{"compound": "rhombohedral LuMoO3", "space_group": "R3c", "system": "temperature: 300", "method": "Boltzmann equation in PET-OMat, on a structure that the potential relaxed and DFT didn't", "ratio of coherences' conductivity κ_C to total lattice thermal conductivity at room temperature (Boltzmann equation, machine-learned force field) [%]": 1.00, "four-phonon scattering fraction for heat-carrying phonons at room temperature (BTE, MLIP) [%]": 4.0, "phonon mean-free-path at a normalised accumulated thermal conductivity of 0.5 at room temperature (Peierls–Boltzmann equation, ML interatomic potential) [nm]": 158.3, "phonon thermal conductivity along a at room temperature from the BTE with MLIP force constants [W/(m·K)]": 17.21, "lattice thermal conductivity κ_b at room temperature from BTE calculations with an ML potential [W/(m·K)]": 17.21, "lattice thermal conductivity along the c axis at room temperature (BTE, MLIP) [W/(m·K)]": 18.25}
{"compound": "ZnPtS2", "space_group": "P42/mmc", "system": "temperature: 300", "method": "Boltzmann equation in PET-MAD, on a structure that the potential relaxed and DFT didn't", "ratio of coherences' conductivity κ_C to total lattice thermal conductivity at room temperature (Boltzmann equation, machine-learned force field) [%]": 0.45, "four-phonon scattering fraction for heat-carrying phonons at room temperature (BTE, MLIP) [%]": 14.9, "phonon mean-free-path at a normalised accumulated thermal conductivity of 0.5 at room temperature (Peierls–Boltzmann equation, ML interatomic potential) [nm]": 135.5, "phonon thermal conductivity along a at room temperature from the BTE with MLIP force constants [W/(m·K)]": 37.36, "lattice thermal conductivity κ_b at room temperature from BTE calculations with an ML potential [W/(m·K)]": 37.36, "lattice thermal conductivity along the c axis at room temperature (BTE, MLIP) [W/(m·K)]": 16.47}
{"compound": "monoclinic MgCo2As2O8", "space_group": "C2/m", "system": "temperature: 300", "method": "Boltzmann equation in PET-OMat, on a structure that the potential relaxed and DFT didn't", "ratio of coherences' conductivity κ_C to total lattice thermal conductivity at room temperature (Boltzmann equation, machine-learned force field) [%]": 5.00, "four-phonon scattering fraction for heat-carrying phonons at room temperature (BTE, MLIP) [%]": 3.0, "phonon mean-free-path at a normalised accumulated thermal conductivity of 0.5 at room temperature (Peierls–Boltzmann equation, ML interatomic potential) [nm]": 35.4, "phonon thermal conductivity along a at room temperature from the BTE with MLIP force constants [W/(m·K)]": 7.48, "lattice thermal conductivity κ_b at room temperature from BTE calculations with an ML potential [W/(m·K)]": 7.47, "lattice thermal conductivity along the c axis at room temperature (BTE, MLIP) [W/(m·K)]": 8.19}
{"compound": "hexagonal CsYO2", "space_group": "P63/mmc", "system": "temperature: 300", "method": "Boltzmann equation in PET-MAD, on a structure that the potential relaxed and DFT didn't", "ratio of coherences' conductivity κ_C to total lattice thermal conductivity at room temperature (Boltzmann equation, machine-learned force field) [%]": 2.39, "four-phonon scattering fraction for heat-carrying phonons at room temperature (BTE, MLIP) [%]": 12.1, "phonon mean-free-path at a normalised accumulated thermal conductivity of 0.5 at room temperature (Peierls–Boltzmann equation, ML interatomic potential) [nm]": 21.3, "phonon thermal conductivity along a at room temperature from the BTE with MLIP force constants [W/(m·K)]": 9.36, "lattice thermal conductivity κ_b at room temperature from BTE calculations with an ML potential [W/(m·K)]": 9.36, "lattice thermal conductivity along the c axis at room temperature (BTE, MLIP) [W/(m·K)]": 5.08}